Calculated properties

| formula | symmetry | case | functional | remark | result |
|---|---|---|---|---|---|
| AgZn2AlSe4 | I-42m | selenium-site nitrogen | r2SCAN with HSE06 band edges | further charges may be stable | unpaired electrons (charge 0) 1; unpaired electrons (charge -1) 0.00 |
| chalcopyrite CuInS2 | - | copper-site manganese | r2SCAN with HSE06 band edges | further charges may be stable | unpaired electrons (charge +1) 5 |